DFT results

compound & space group & system & theory & mean NN distance [Å] & film thickness t from the outermost nuclear positions [Å] & shortest interatomic contact [Å] \\
\hline
GaAlSbBi & R3m & (11-20) surface, 4.5 Å film & PBE & 2.681 & 3.022 & 2.648 \\